{"formula": "SSeW", "case": "sheet, two layers, parallel, S over W", "xc": "PBE+D3(BJ)", "remark": "doubtful", "valence band maximum below the vacuum level [eV]": 4.33}
{"formula": "AgGaSSe", "sg": "#24", "case": "1 + 1 superlattice", "xc": "PBEsol", "mean bond length at the Se site for 4-fold coordination [Å]": 2.518}